Simulation summary

| Formula | Space group | System | Theory | Remark | Result |
|---|---|---|---|---|---|
| crystalline Mo₂(O₂CCF₃)₄ | - | 1 formula unit per primitive cell of the P-1 molecular crystal | rev-vdW-DF2 | - | mass per unit volume 2.676 g cm⁻³; lowest optic mode frequency at the Brillouin-zone centre 38 cm⁻¹ |
| rhodium metal | Fm-3m | randomly distributed substitutional Si on Rh sites, defect-to-lattice-site ratio 12.0:100 | DFT-PBEsol | - | crystallographic density Dx 11.7 g cm⁻³; volume change relative to the perfect crystal with the same number of lattice sites (uncertainty at least 0.5 percentage points) -1.0 % |
| Re2Al | I4/mmm | randomly placed Al vacancies, 6.2 per 100 lattice sites, or 19% of the Al sites | DFT-PBEsol | a cell changed shape, which a film might not allow | crystallographic density Dx 15.8 g cm⁻³; volume change relative to the perfect crystal with the same number of lattice sites (uncertainty at least 0.5 percentage points) -2.1 % |
| niobium disilicide | P6₂22 | randomly distributed substitutional Nb on Si sites, defect-to-lattice-site ratio 12.2:100, corresponding to 18% of the silicon positions | DFT-PBEsol | - | crystallographic density Dx 6.25 g cm⁻³; volume change relative to the perfect crystal with the same number of lattice sites (uncertainty at least 0.5 percentage points) 6.0 % |
| Er-doped tetragonal (P42/nmc) HfO₂ with Er on 6.25% of cation sites and compensating vacancies on 1.56% of O sites | - | epitaxially strained to the (111) plane of the polar phase at -2% biaxial strain, in its own lowest-energy orientation, single Hf₃₀Er₂O₆₃ SQS | r²SCAN+rVV10 | the tetragonal cell is distorted, and is tetragonal only on average | volumetric mass density 10.404 g cm⁻³; effective polar vibrational mode frequency 246 cm⁻¹ |
| polar orthorhombic (Pca21) Hf0.5Zr0.5O2 with Al on 6.25% of the cation sites and compensating vacancies on 1.56% of the O sites | - | stress-free, one quasi-random Hf15Zr15Al2O63 cell | r²SCAN+rVV10 | - | volumetric mass density 7.980 g cm⁻³; effective polar vibrational mode frequency 287 cm⁻¹ |
| monoclinic (P21/c) ZrO2 with Sn on 37.5% of the cation sites | - | stress-free, one quasi-random Zr20Sn12O64 cell | r²SCAN+rVV10 | the monoclinic phase is strongly distorted | volumetric mass density 6.265 g cm⁻³; effective polar vibrational mode frequency 310 cm⁻¹ |
| titanium | P6₃/mmc | randomly located oxygen interstitial defects (O_i), defect-to-lattice-site ratio 6.2:100 | DFT-PBEsol | - | crystallographic density Dx 4.79 g cm⁻³; volume change relative to the perfect crystal with the same number of lattice sites (uncertainty at least 0.5 percentage points) 1.3 % |
| Mo | Im-3m | randomly placed interstitial H atoms, 12.0 per 100 lattice sites | DFT-PBEsol | - | crystallographic density Dx 10.2 g cm⁻³; volume change relative to the perfect crystal with the same number of lattice sites (uncertainty at least 0.5 percentage points) 2.4 % |
| titanium monosilicide | Pnma | randomly located oxygen interstitial defects (O_i), defect-to-lattice-site ratio 3.1:100 | DFT-PBEsol | - | crystallographic density Dx 4.31 g cm⁻³; volume change relative to the perfect crystal with the same number of lattice sites (uncertainty at least 0.5 percentage points) 2.1 % |
| wz-AlN:Zn,Si with 4.17% Zn and 4.17% Si as percentages of all cation sites | - | zero stress, one Al₄₄Zn₂Si₂N₄₈ special quasirandom structure (SQS) | r²SCAN+rVV10 | - | volumetric mass density 3.413 g cm⁻³; effective polar phonon frequency for E ⊥ c 671 cm⁻¹; effective polar phonon frequency for E ∥ c 618 cm⁻¹ |
| Sn-doped m-ZrO₂ (space group P21/c), 6.25 cat.% Sn, with uncompensated O vacancies at 1.56% of O sites | - | zero stress, one Zr₃₀Sn₂O₆₃ special quasirandom structure (SQS) | r²SCAN+rVV10 | - | volumetric mass density 5.905 g cm⁻³; effective polar vibrational mode frequency 341 cm⁻¹ |